DFT results

## La5YO9 in P3m1
PW91 results
remark: doubtful: it includes the strain energy of another functional's geometry
formation energy: -3.51 eV atom⁻¹

## MgInCH in P4/mmm, #123
GGA-PBE results
formation energy: 0.54 eV atom⁻¹

## Co2AgCu2 in R-3m, #166
GGA-PBE results
formation energy: 0.16 eV atom⁻¹

## WMoTeSe3 in P1, #1
DFT-LDA results
remark: doubtful: it includes the strain energy of another functional's geometry
formation energy: -0.53 eV atom⁻¹

## W3ReS4Te4 in Pm, #6
PBE+D3(BJ) results
formation energy: -0.32 eV atom⁻¹

## GeSe in Ibam
PET-OMAD-S (machine-learned potential) results
remark: doubtful: it includes the strain energy of another functional's geometry
formation energy: -0.14 eV atom⁻¹
observed: GeSe (Pnma): formation enthalpy = -50.3 kJ/mol (298.15 K)

## FePtPdNi in R3m
PET-OMat-S (machine-learned potential) results
formation energy: -0.04 eV atom⁻¹

## Hf2ZrGeSe8 in R3m, #160
GGA-PBEsol results
formation energy: -0.78 eV atom⁻¹

## CoNi3Ge2Si2 in Pmm2, #25
GGA-PBEsol results
formation energy: -0.39 eV atom⁻¹

## Li2MnZrF8 in I-4, #82
PBE+U results
formation energy: -3.55 eV atom⁻¹

## Hf3SnO8 in P-1, #2
MACE-MPA-0 (machine-learned potential) results
formation energy: -3.22 eV atom⁻¹

## MgTa2O6 in P-421m
SevenNet-0 (machine-learned potential) results
formation energy: -2.88 eV atom⁻¹